DFT results

compound; case; experiment; method; surface formation energy [J/m2]
alpha-quartz silica; (0001) facet, 9.2-Å-thick slab; SiO2 (quartz, P3121): mean surface energy = 0.78 J/m² (powder); PBE; 2.22